First-principles data

Compound, Symmetry, System, experimental value, Functional, Remark, Computed electronic band gap [eV]
ZrSeTe, -, "ultrathin sheet, uniaxial strain of +0.8% in the sheet plane, transverse to the shortest primitive vector", -, PBEsol, -, 0.00
In2Si2O7 (indium pyrosilicate), #227, at 6 GPa, -, HSE06@PBE, -, 3.89
Mg2GeSiO6, R3, -, -, PBE+U, -, 4.30
ordered Sn0.5Ge0.5Se0.25Te0.75, #6, +1% (001) biaxial strain, -, PBE0@PBE, -, 1.49
ordered PbHf0.5Ti0.5O3, #160, -, -, HSEsol, -, 3.99
In4P3As, Cm, -, -, PBE, doubtful: the gap is so narrow that the bands may be crossed or inverted, 0.13
NiAs-type PtSn, P63/mmc, +2% uniaxial strain along [1-100], "unstrained PtSn (B8_1, P63/mmc): band gap = 0 eV (a metal, no gap)", SCAN, -, 0.00
PdAg, #6, -, -, RPBE, -, 0.00
ordered MoSSe0.5Te0.5, #156, -3% (0001) biaxial strain, -, LDA (VWN), -, 0.41
GeSiO4, P63mc, -, -, PBE0+D3(BJ)-ATM, -, 7.07
AgIn2, C2/m, -, "AgIn2 (C16, I4/mcm): band gap = 0 eV (a metal, no gap)", LAK, -, 0.00
TaHfSe4, #187, -, -, LAK, -, 0.00
ordered In0.5Ga0.5Se, #160, -, -, PBE+D4, -, 0.32
Sc4In3YN8, #6, "(001) in-plane biaxial strain of +1.6%, no out-of-plane cell relaxation", -, PBEsol, -, 0.97
AgCu2Sn, R-3m, -, -, LAK, -, 0.00
ordered Ge0.5Si2.5N4, #6, +0.75% (001) biaxial strain, -, AM05, -, 3.80
ordered MoS0.5SeTe0.5, #156, -, -, PBE+D3(BJ), -, 0.59
Ti4VN5, #166, -, -, LDA, -, 0.00
Sr2MnSnO6, #123, -, -, PBE, not the ground state, 0.00
ordered SnS1.5Se0.5, #6, -, -, PBE+D3(BJ), -, 0.96
SnO2 (stannic oxide), #180, -, SnO2 (P42/mnm): band gap = 3.5 eV (approximate), HSE06@PBE, -, 3.72
ordered Si0.5Sn0.5, #40, -, -, MS2, -, 0.00
w-boron nitride, -, +1.5% (0001) biaxial strain, unstrained BN (phase not stated): band gap = 6.0 eV, PBE0@PBE, -, 7.35
ordered PbZr0.5Ti0.5O3, #99, uniaxial strain ε = -3% along [110], -, GW (G₀W₀@PBE), -, 3.06